At the ωB97M-V/C-PCM//B3LYP-D4 level, the aqueous reaction HF + [BF3(OH)]⁻ → [BF4]⁻ + H2O (1 molar in pure water, molecules treated as undissociated, explicit solvent omitted) (remark: ωB97M-V favors borates' fluorination far too much, to judge by measurements) shows a free energy of reaction ΔGr (T = 25 °C) of -50.6 kJ/mol.
At the r2SCAN meta-GGA level, a Fe interstitial (Fe_i) in c-In2O3 (defect charge +2, spin magnetic moment 4 μB) (remark: rough, as an atom is too loosely held to be harmonic) shows a Fe–O bond-stretching stiffness for each of the 3 O atoms closest to Fe of 8.2 eV/Å² and a spring constant for stretching between iron and the closest indium atom of 7.9 eV/Å².
At the HSE06 hybrid DFT level, a single O atom adsorbed on suspended single-layer black phosphorus (remark: such sites, shapes and spins missed their lab check) shows a total spin magnetization for charge state 0 of 0.0 Bohr magnetons, a d(O–P) to the nearest neighbour at q = 0 of 1.48 Å, a h_O above the outer atomic plane (q = 0) of 1.06 Å and an atomic charge of O by Bader partitioning, total charge 0 of -1.45 e.
At the BEEF-vdW on rescaled rev-vdW-DF2 geometries level, outward diffusion of N at the Ru(10-10) surface (1.4 N atoms/nm², from its most stable site up to 2.15 Å deep to that on the surface) shows an overall energy barrier without zero-point correction of 0.00 eV.
At the RPBE//r²SCAN+rVV10 level, the reaction Hf* + 4 F* + 2 pyridine(g) → Hf vacancy + HfF4(py)2(g) (py = pyridine) at a top Hf atom (originally bonded to 5 F and 1 O) on amorphous-phase HfO2, θ(F) = 6.7 nm⁻² (1.19 nm² surface cell) (remark: not checked against measurements; one patch of a glass that a learned potential made; the surface is metastable, as it has a lower form) shows a net reaction energy per atom removed of 0.35 eV.
At the r2SCAN meta-GGA level, the (115)[1-10] symmetric tilt grain boundary in C11b MoSi2 shows a minimum Mo-Mo distance of 2.65 Å, a minimum Mo-Si distance of 2.46 Å and a minimum Si-Si distance of 2.28 Å.
At the B2GP-PLYP-D3(BJ)//ωB97X-D3(BJ) level, the gas-phase dissociative electron attachment e⁻ + SnMeCl → SnCl + CH3⁻ (remark: not checked against measurements) shows a thermochemical onset at 0 K of 2.37 eV.
According to r²SCAN+rVV10, the band of the Ge-O stretch of OH bonded to Ge (one mode per cell) at the reacting site after the step O-H* + Hf(NMe2)4 → O-Hf(NMe2)3* + HNMe2 on Ge(100)-(2×1), with one OH and one H on each dimer, and every OH on the same side of the row (1.3 nm² cell) (remark: not checked against measurements; this method's intensities are noisy on Si and Ge, and weak ones by twofold or more; the product may have lower forms) has an infrared band strength per cell for out-of-plane polarisation of 13 km/mol.